## β-Si₃N₄(0001) with 6.0 NH₂/nm² and 6.0 NH/nm², band of the symmetric Mo-Cl stretch of Cl bonded to Mo (one mode per cell) at the reacting site before the step N-MoCl4* + NH3 → N-MoCl3(NH2)* + HCl (earlier: MoCl5 binds at N-H and loses Cl as HCl; one surface proton had also moved), 1.5 nm² surface cell
r2SCAN+rVV10 results
remark: not checked against measurements; less sure, as it couples to atoms that were held
IR intensity per cell with the field normal to the surface: 13 km/mol

## hydroxylated monoclinic HfO2(001), with 7.6 bridging OH per nm², band of the O-H stretch of hydrogen-bonded OH bonded to two Hf (one mode per cell) at the reacting site after the step O-H* + O-MoO2Cl* → (O)2MoO2* + HCl (earlier: MoO2Cl2 binds at O-H and loses Cl as HCl), 1.1 nm² cell
DFT (PBEsol) results
remark: not checked against measurements; the product may have lower forms; rough, from few k-points
per-cell infrared absorption intensity summed over x and y in the surface plane: 3700 km/mol

## α-cristobalite SiO2(101) with 4.9 single silanols per nm², band of the symmetric C-H stretch of CH2 bonded to C and O (the lower in wavenumber of 2 such; one mode per cell) at the reacting site after the step O-HfCl3* + glycol → O-HfCl2(OCH2CH2OH)* + HCl (earlier: HfCl4 binds at O-H and loses Cl as HCl), 1.6 nm² cell
DFT (PBEsol) results
remark: not checked against measurements; another conformer than in r2SCAN+rVV10; the product may have lower forms; rough, from few k-points
per-cell infrared absorption intensity summed over x and y in the surface plane: 90 km/mol

## clean Si(001)-2×1, band of the C-H stretch of CH bonded to three Si (one mode per cell) at the reacting site after the step AsH3(g) → AsH2* + H* (at the two atoms of one dimer (bare Si and bare C)), 2.4 nm² cell
r2SCAN+rVV10 results
remark: not checked against measurements; the product may have lower forms
IR intensity per cell with the field normal to the surface: 0.0 km/mol

## pristine Ru(0001) slab, band of the up-and-down vibration of H bonded to three Ru (one mode per cell) at the reacting site after the step aniline → NHPh* + H* (aniline dissociates at a bond to H), 1.0 nm² surface cell
r2SCAN+rVV10 results
remark: not checked against measurements; the product may have lower forms
IR intensity per cell with the field normal to the surface: 0.4 km/mol

## α-Al₂O₃(0001) (hydroxylated, bridging OH: 15.3 nm⁻²), band of the antisymmetric Si-O stretch of O bonded to two Al and Si (mixed with the rock of CH3 bonded to Si; one mode per cell) at the reacting site after the step O-H* + O-SiMe2(NMe2)* → (O)2SiMe2* + HNMe2 (earlier: SiMe2(NMe2)2 binds at O-H and loses NMe2 as HNMe2), 1.4 nm² surface cell
r2SCAN+rVV10 results
remark: not checked against measurements; the product may have lower forms
IR intensity per cell with the field normal to the surface: 45 km/mol